AlI3 on the (111) surface of copper
functional: detailed balance with unit sticking on rev-vdW-DF2
remark: this method missed its lab check on binding energies
log10(k_des/s⁻¹) at 200 °C: -7.8
log10(k_des/s⁻¹) at 300 °C: -3.6
log10(k_des/s⁻¹) at 400 °C: -0.6

gas-phase reaction Ni(dmap)2 → Ni(CH3NCH2CH(CH3)O)(dmap) + CH3, dmap: 1-dimethylamino-2-propoxide
functional: r2SCAN+rVV10//PBE0-D3(BJ)
remark: not checked against measurements; a ground state's spin is unsure
heat of reaction, ΔH, at 298 K: 230.5 kJ/mol

elementary step CHNH* → CNH* + H* at the Ni/Si-terminated (111) surface of NiSi
functional: r2SCAN+rVV10//rev-vdW-DF2
remark: not checked against measurements
reaction energy for separately adsorbed reactants and products: 0.35 eV

amorphous oxide of In and Ga in the atomic ratio 1:5, In atom (with a share of the trapped electrons; neighbours O at 2.18, 2.18, 2.23 and 2.42 Å; nearest metal Ga at 2.64 Å; 1.52 Å from the defect) at an O vacancy (charge 0; the missing O was bonded to 1 In and 2 Ga; nearest metals In at 1.5 Å, Ga at 1.8 Å, Ga at 2.5 Å, Ga at 3.4 Å and Ga at 3.7 Å)
functional: r2SCAN ΔSCF
remark: not checked against measurements; a learned potential made the glass
In 3d core-level binding energy shift relative to the In average in the defect-free film: -0.05 eV

B-doped polar orthorhombic HfO2 (Pca2₁) with B on 12.5% of cation sites and charge-compensating vacancies on 3.12% of O sites, cell and ions relaxed to zero stress, single Hf28B4O62 SQS cell
functional: PBEsol
remark: not checked against measurements
unit-cell parameter a: 5.212 Å
unit-cell dimension along the b axis: 5.081 Å
c-axis lattice parameter: 4.992 Å

InGaZnO4 [P2/m], Hf on In's site next to a vacancy of Ga, Ga and Zn ordered in rows, charge -1, spin 1/2, on the In site with 6 O at a mean 2.19 Å, about C1 symmetry, nucleus: Ga with 5 O at 1.80 to 2.17 Å, 2.17 Å from the atom with the most spin
functional: r2SCAN on HSE06 geometries
nuclear quadrupole coupling constant (NQCC) of gallium-69: -18.7 MHz
Voronoi spin population of the atom: -0.007 electrons

amorphous hydrogenated carbon (a-C:H) containing 36 at.% hydrogen (C96H54 model), one triplet O2 molecule, guest at the transition state, in the ring of 23 C forming one cell's bottleneck, centered 1.54 Å from the nearest atom of the guest-free glass, with a closest O–H contact of 2.02 Å
functional: r2SCAN+rVV10
remark: the glass is a bond-switching model; the search can miss sites where the gas takes an electron or reacts; the top is approximate, as no saddle converged
highest harmonic normal-mode frequency of the gas species with the glass network fixed: 1410 1/cm
ω_harm of the guest (2nd highest mode, fixed host): 320 1/cm
3rd highest harmonic normal-mode frequency of the gas species with the glass network fixed: 260 1/cm
4th highest harmonic frequency of the guest (host atoms fixed): 200 1/cm
5th highest harmonic frequency of the guest (host atoms fixed): 160 1/cm

electron-induced dipolar dissociation of gaseous CF3CH=CHF into F⁻ and CHFCHCF2⁺, parent molecule: (E)-1,3,3,3-tetrafluoropropene
functional: B2GP-PLYP-D3(BJ)//ωB97X-D3(BJ)
remark: not checked against measurements
thermodynamic energy threshold E_thr at 0 K: 9.06 eV

Ge–Si bond cleavage in Ge(SiH3)(OH)2-SiH3 (a cluster model of SiGe) by HCl in aqueous solution, 3 extra explicit H2O, [preassociated etchant] = 1 M, direct route, no adduct
functional: LC-ωPBE-D3(BJ)/SMD//B3LYP-D4
remark: this method missed its lab check; the change with temperature is unreliable; ωB97M-V's barriers for Ge and SiGe are far above those from measured etch rates
per-bond log10 TST rate (rate in s⁻¹) for 1 M preassociated etchant at T = 80 °C: -11.4

Si(110), with one H on each top Si atom, Si2H6 adsorbed, 1.25 nm² cell
functional: r2SCAN+rVV10
adsorption-induced dipole moment per cell, positive if its positive end points away from the surface: 0.00 e Å
ΔE_ZPE of adsorption: 0.02 eV
harmonic adsorption entropy at 250 °C and 1 bar: -125 J/(mol K)

clean (001) surface of silicon with 2×1 periodicity, reaction SiH4(g) → SiH3* + H* (dissociative adsorption; SiH3 goes to the Si atom and H to the Ga atom) at the two atoms of one dimer (bare Si and bare Ga), cell cross-section 2.36 nm² parallel to the surface
functional: RPBE//r2SCAN+rVV10
remark: r2SCAN+rVV10 missed its lab check on barriers; a lower path may exist
activation energy with respect to the adsorbed reactant: 0.56 eV
transition state energy with respect to the isolated reactants: 0.71 eV
barrier for the reverse reaction: 1.51 eV
effective energy barrier (largest climb from any state to any later state on the path): 0.71 eV

monoclinic HfO2 [P2_1/c, #14], substitutional mercury impurity at the hafnium site, lowest-energy configuration for each charge state
functional: r²SCAN
remark: not checked against measurements
double acceptor level (-/2-) above Ev: 0.92 eV
∂(ε(-1/-2) − E_VBM)/∂P: 16 meV/GPa
pressure coefficient of the depth of the (-1/-2) charge transition level below the conduction band edge: -11 meV/GPa

clean molybdenum (110) surface, tricarbonyl(trimethylenemethane)ruthenium adsorbed on a full inhibitor layer of butanethiol (bound by BuSH → C4H9S* + ½ H2; 5.9 per nm²), 1.54 nm² supercell, gas pressure 10 Pa
functional: transition-state theory on r2SCAN+rVV10
remark: not checked against measurements; with estimated vibrations
log10 θeq of the intact molecule at 250 °C, neglecting reactions: -10.8

GaP (gallium phosphide) [P6_3mc, #186], glide on (10-10) with slip vector 1/3[-12-10], glide plane in the 2.22 Å interlayer gap
functional: LDA on r2SCAN geometries
remark: not checked against measurements
γus (normal and lateral relaxation): 1374 mJ/m²

(101) surface of α-cristobalite SiO2 with a single-silanol density of 4.9 nm⁻², etch step (*O)3SiH + H2O(g) → (*O)3Si(OH) + H2(g) (H2O replacing H), computational cell spanning 1.63 nm² in the surface plane
functional: HSE06-D3(BJ)//r2SCAN+rVV10 with a ωB97M-V cluster correction
remark: r2SCAN+rVV10 missed its lab check on barriers
reaction barrier measured from the adsorbed initial state: 2.02 eV
barrier height relative to the separated reactants: 1.31 eV
Ea,rev (from adsorbed products): 2.47 eV

superlattice of alternating (110) layers of perovskite SrTiO3 and BaTiO3, repeating sequence of 2 then 2 cation planes, unstressed cell
functional: r2SCAN+rVV10
remark: not checked against measurements
total energy minus the combined energy of 0.5 SrTiO3 and 0.5 BaTiO3, each in the perovskite structure: 21.6 meV per formula unit